[r2SCAN] S3TaTl [#62]: G = 17.3 GPa, modulus of elasticity in tension = 44.3 GPa, lateral contraction ratio ν = 0.28, theoretical density = 6.73 g/cc, bulk modulus under hydrostatic loading = 31.8 GPa, universal anisotropy = 2.5